Q: What does SOGGA give for Pb2LaTaO6 (R-3)?
A: The formation enthalpy is -2.33 eV/atom.

Q: What does r²SCAN give for ordered Ta8Al0.5Ga0.5 (C2/m, no. 12) (at 7.5 GPa)?
A: The V/N is 17.2 Å³/atom.

Q: What does HSE06+D3 give for C6H14N4O6 (P21/c, no. 14) (remark: doubtful)?
A: The m_e* is 8.39 mₑ.

Q: What does r2SCAN-L give for Rb2KAs (P63/mmc, no. 194) (+0.5% biaxial strain in the (0001) plane) (remark: doubtful: the gap is so narrow that the bands may be crossed or inverted)?
A: The calculated band gap E_g is 0.14 eV.

Task: estimate the r²SCAN result for CuAg (P21/m, no. 11) (remark: without LO-TO splitting).
Answer: highest phonon wavenumber at q = 0 (without LO–TO splitting) 197 1/cm

Task: estimate the PBEsol+DMFT result for TiPtGe (P21/m, no. 11) (on the lattice of VPtGe).
Answer: largest long-lived d-shell local moment in the paramagnetic state 0.204 μ_B, largest instantaneous d-shell magnetic moment 1.642 μ_B and quasiparticle mass enhancement factor m*/m_b 1.182

Task: estimate the r²SCAN result for Ag2CuAu9 (C2/m).
Answer: V/N 17.0 Å³/atom

Task: estimate the PET-OMAD-S (machine-learned potential) result for Y2Zn2Cd (P4/mbm, no. 127) (on the lattice of Y2Zn2In).
Answer: single-crystal elastic constant C44 42.40 GPa, Voigt-Reuss-Hill Poisson ratio ν_VRH 0.295, speed of sound (longitudinal, polycrystalline) 4.010 km/s, polycrystalline transverse sound velocity 2.161 km/s and Debye temperature derived from elastic moduli 256.7 K

Task: estimate the PET-OMat-S (machine-learned potential) result for Ta2Ge (I4/mmm).
Answer: formation enthalpy -0.13 eV/atom

Task: estimate the PET-OMat-S (machine-learned potential) result for BaPb3 (R-3m, no. 166) (+1.6% biaxial strain in the (0001) plane).
Answer: ΔE vs. the undeformed cell 2.761 meV/atom and mean biaxial stress (tension positive) 0.749 GPa

Q: What does r²SCAN give for ScMn2Ga5 (I4/mmm, no. 139) (spins alternating (110) planes) (remark: doubtful: it includes the strain energy of another functional's geometry)?
A: The energy relative to the FM-initialized state is 110.7 meV per Mn atom.

Task: estimate the PBEsol result for VIrGe (P-42m).
Answer: V/N 16.3 Å³/atom